P21/c Hf0.25Zr0.75O2 with 6.25% of the cations replaced by Sr, charge-balanced by O vacancies at 3.12% site concentration, fully relaxed, single Zr23Hf7Sr2O62 SQS by DFT-r2SCAN (remark: not checked against measurements) → calculated band-gap energy (counting any defect levels) 4.14 eV
wurtzite GaN co-doped with Li (4.17% of cation sites) and Ti (8.33% of cation sites), zero stress, one Ga42Ti4Li2N48 SQS supercell, best unconstrained minimum-energy path found for switching 48 f.u. by HSE06 on r2SCAN+rVV10 geometries → calculated band-gap energy (at the transition state) 2.98 eV
TiO2 in the rutile structure with Nd on 1 of the Ti sites and H on 1 of the interstitial sites in 16 formula units, minimum-energy configuration among those examined, symmetry P1, at zero applied stress by HSE06 on r2SCAN+rVV10 geometries (remark: not checked against measurements; the rutile cell is partly reconstructed; the rutile cell can't hold a distortion that may lower it; 4f levels left out) → calculated band-gap energy 3.51 eV
monoclinic (P21/c) HfO2 with Mg on 6.25% of the cation sites and compensating vacancies on 3.12% of the O sites, clamped to the polar phase's (001) plane at -2% biaxial strain, in its own lowest orientation, one quasi-random Hf30Mg2O62 cell by HSE06 on r2SCAN+rVV10 geometries (remark: not checked against measurements) → calculated band-gap energy (counting any defect levels) 5.48 eV
perovskite CaTiO3:Mg,Nb (1 Mg_Ti + 2 Nb_Ti per 8 f.u.), minimum-energy configuration among those examined, symmetry P1, at zero applied stress by r2SCAN+rVV10 (remark: not checked against measurements) → calculated band-gap energy 2.74 eV
Ca/Hf co-doped rocksalt Al0.67Sc0.33N with 4.17% Ca and 4.17% Hf on the cation sites, fully relaxed, single Al28Sc16Hf2Ca2N48 SQS by HSE06 on r2SCAN+rVV10 geometries (remark: this method missed its lab check) → calculated band-gap energy (counting any defect levels) 2.14 eV
Ruddlesden-Popper-type Ba4Zr3O10, (001) thin film under +2% biaxial strain, SG Cmce by r2SCAN+rVV10 (remark: not checked against measurements) → calculated band-gap energy 3.56 eV
monoclinic (P21/c) HfO2 with Lu on 6.25% of the cation sites and compensating vacancies on 1.56% of the O sites, clamped to the polar phase's (001) plane at -2% biaxial strain, in its own lowest orientation, one quasi-random Hf30Lu2O63 cell by HSE06 on r2SCAN+rVV10 geometries (remark: not checked against measurements) → calculated band-gap energy (counting any defect levels) 5.18 eV
rutile-type TiO2 with 1 C substituted for Ti per 16 formula units, σij = 0, space group Cm by HSE06 on r2SCAN+rVV10 geometries (remark: not checked against measurements) → calculated band-gap energy 3.54 eV
tetragonal (P42/nmc) ZrO2:Sc with Sc at a cation-site fraction of 12.5% and compensating V_O at an O-site fraction of 3.12%, coherent with the (001) plane of the polar phase at +2% biaxial strain, in its own most stable orientation, one SQS supercell (Zr28Sc4O62) by DFT-r2SCAN (remark: not checked against measurements; the tetragonal cell is distorted, and is tetragonal only on average) → calculated band-gap energy (counting any defect levels) 4.27 eV
wz-BeO with a cation-site Zn concentration of 33.3%, zero stress, one Be32Zn16O48 SQS supercell, best unconstrained minimum-energy path found for switching 48 f.u. by HSE06 on r2SCAN+rVV10 geometries → calculated band-gap energy (at the transition state) 4.93 eV
monoclinic (P21/c) ZrO2 with La on 3.12% of the cation sites and V on 3.12% of the cation sites, stress-free, one quasi-random Zr30LaVO64 cell by HSE06 on r2SCAN+rVV10 geometries (remark: not checked against measurements) → calculated band-gap energy (counting any defect levels) 3.22 eV